First-principles data

- rhombohedral K2FeIO6 (#166): r²SCAN largest site-resolved magnetic moment 3.77 μB, volume magnetization μ_0M 0.00 T, energy of the lowest non-ferromagnetic order relative to the ferromagnetic state -74 meV per magnetic atom
- hexagonal GdNiAs (#194): r²SCAN mean atomic volume 18.6 Å^3/atom
- tetragonal LaMn4Al8 (#139): r²SCAN mean atomic volume 16.2 Å^3/atom
- U3HfSb5 (P63/mcm): r2SCAN+rVV10 ΔH_f -0.69 eV atom⁻¹